First-principles data

Within DFT (r2SCAN), Hf₅O₂N₅ [C2/m] is found to have a density of 11.88 g/cm³, an energy above competing phases of 56 meV/atom, a cohesive energy of 7.49 eV/atom and a states at Fermi level of 0.08 per eV per atom.
Pd3Cu [I4/mmm] was studied in OFR2, where its density equals 11.43 g/cm³ and its states at Fermi level equals 1.55 per eV per atom.